Calculated properties

## I-Cu2MoS4 (#121)
DD-r2SCANH with spin-orbit coupling results
smallest vertical gap relative to the band gap Eg, both from DD-r2SCANH: 0.36 eV

## NaNiFeF6 (#146)
r2SCAN+U results
ρ: 3.69 g cm⁻³
energy above the lowest-energy combination of other phases: 25 meV/atom